Computed values

[PBEsol on HSE06 geometries] monoclinic HfO2 [P21/c], F on O's site next to Ti on Hf's site, charge 0, spin 1/2, on the O site with 3 Hf at a mean 2.08 Å, about C1 symmetry, nucleus: Hf with 7 O at 2.05 to 2.26 Å, 3.57 Å from the atom with the most spin (remark: hardly checked against measurements for such a metal; the isotropic part lacks core polarization): isotropic hyperfine coupling constant of ¹⁷⁷Hf = 3.56 MHz, ¹⁷⁷Hf anisotropic hyperfine parameter b (A∥ = a + 2b) = 0.12 MHz